Simulation summary

At the HSE06 hybrid DFT level, ordered ScSe0.5S0.5 (R3m) shows a calculated band gap of 0.00 eV.